DFT results

With r2SCAN molecular dynamics, we obtain for the recoil ejection of Cl from the surface of initially bare monoclinic HfO2(-111), then modified (O replaced by 2 Cl: 0.8 per nm²) (single trajectory, Cl bonded to 2 Hf atoms of the slab and 0.20 Å lower than the highest atom, given 6.731 eV of kinetic energy along the outward normal, 1.31 nm² supercell, T = 0 K) (remark: the fragment may still share charge with the slab where its flight was stopped) a normal kinetic energy of the Cl atom at 80.31 fs of 2.00 eV. With transition-state theory on rev-vdW-DF2//r2SCAN+rVV10, we obtain for the ligand transfer F* + Hacac → acac* + HF, which hands acac to a top In atom (originally bonded to 6 F) on (01$\bar{1}$2) surface of InF$_{3}$ (in-plane supercell area: 1.17 nm2) (remark: r2SCAN+rVV10 missed its lab check on barriers; the barrier may be largely the molecule's release from another site; the products lie above the transition state) a log10 k (k in s⁻¹) at 150 °C, starting from the adsorbed state of 6.1, a log10 k (k in s⁻¹) at 250 °C, starting from the adsorbed state of 7.5 and a log10 k (k in s⁻¹) at 350 °C, starting from the adsorbed state of 8.5. Calculations on a Si atom (bonded to 4 O at 1.62 to 1.65 Å; 3.9 Å from the defect's centre; 2.3 Å into the amorphous SiO2 from the interface) at interstitial H (charge +1; 5.4 Å into the amorphous SiO2 from the interface) in a stack of Si(001) with an overlayer of SiO$_{2}$ (model 2) with r2SCAN ΔSCF on HSE06 geometries (remark: atoms' shifts narrowly missed their lab check; one small model of the interface; the frozen core made Si's shifts 12% too large in test molecules; includes this model's interface dipole) yield a Si 2p CLS vs. the average BE inside defect-free Si of 5.12 eV. Calculations on the elementary step BHOC(CH$_{3}$)(CHC(CH$_{3}$)(O))(ads) → acac(ads) + BH(ads) on the Co(0001) surface (acac: acetylacetonate) with optB88-vdW//rev-vdW-DF2 (remark: the same calculation in rev-vdW-DF2 missed its lab check) yield an activation barrier relative to the adsorbed reactant of 1.10 eV. With DFT-r2SCAN, we obtain for Ga$_{2}$NiLa (space group Cmmm) (structure optimized with r2SCAN, axes chosen so that b > c > a) a product of bulk resistivity and electron mean free path for current along a, with constant mean free path of 11.2 ×10⁻¹⁶ Ω m², a resistivity–mean free path product for transport along b, constant-λ approximation of 50.5 ×10⁻¹⁶ Ω m², a ρ₀λ product along c (constant mean free path approximation) of 9.63 ×10⁻¹⁶ Ω m² and a ρ×λ figure of merit (constant mean free path, from the isotropic average of the conductivity tensor) of 14.1 ×10⁻¹⁶ Ω m². Calculations on the reaction O-H* + Mo(cht)(CO)3 → O-Mo(CO)3(cht·H)* (Mo(cht)(CO)3 = tricarbonyl(cycloheptatriene)molybdenum) at a full inhibitor layer of bis(dimethylamino)dimethylsilane (bound by SiMe2(NMe2)2 + H* → SiC4H12N* + C2H7N; 2.1 per nm²) on OH-terminated amorphous SiO$_{2}$ (4.1 OH nm⁻²) (A = 1.45 nm², P = 10 Pa) with transition-state theory on ωB97M-V//r2SCAN+rVV10 (remark: not checked against measurements; one patch of a glass that a learned potential made; the slab has a lower form; with estimated vibrations) yield a log10(k/s⁻¹) from the adsorbed state at 250 °C of -4.4. Calculations on NbI → Nb + I (gas phase) with CCSD(T)//ωB97X-D3(BJ) (remark: not checked against measurements; includes a large, rough spin-orbit shift) yield a bond dissociation energy at 0 K of 3.16 eV. With ωB97X-D3(BJ), we obtain for gaseous ZrCl3(NC4H8)⁻ (doublet, anion of: trichloro(pyrrolidino)zirconium) a zero point energy (ZPE) of 3.316 eV.